DFT results

When the W_Ge defect in rutile GeO2 (P42/mnm) (q = +1, spin 1/2, defects at 1×10²⁶ m⁻³, phonon-electron scattering omitted, mean over crystal directions) is calculated with HSE06 (partly with r2SCAN force constants) + T-matrix and Boltzmann transport (remark: the same calculation in r2SCAN missed its lab check on dopants that give free carriers; the defect's scattering is probably a little low; leaves out scattering by the defect's spin or reorientation), the loss of lattice thermal conductivity (LTC) at 300 K is 23 % and the 300 K thermal resistivity rise due to defects is 5.9 m K/kW.
We ran HSE06 on r2SCAN+rVV10 geometries on La-substituted Pbca ZrO2 (antipolar orthorhombic), La/(all cations) = 6.25%, compensating O vacancy site fraction = 1.56% (coherent with the (111) plane of the polar phase at +1% biaxial strain, in its own most stable orientation, one SQS supercell (Zr30La2O63)) (remark: not checked against measurements) and found that its energy of the highest filled state with respect to the polar Pca2_1 film's, with the anions as the alignment reference is -0.07 eV and its CBM relative to the polar Pca21 film's CBM, anion-aligned is 0.12 eV.